DFT results

Compound	Space group	Case	Functional	Seebeck coefficient at 600 K (doping 1e+18 per cm³) [μV/K]	Seebeck coefficient at 600 K (doping 1e+19 per cm³) [μV/K]	Seebeck coefficient at 600 K (doping 1e+20 per cm³) [μV/K]	Seebeck coefficient at 600 K (doping 1e+21 per cm³) [μV/K]
K$_2$GeSe$_3$	P-1, triclinic	mobile electrons	r2SCAN + spin-orbit coupling	-658	-460	-264	-86
La$_2$ZnTi$_2$O$_8$	P-4m2, tetragonal	mobile electrons	HSE06 + spin-orbit coupling	-626	-428	-230	-57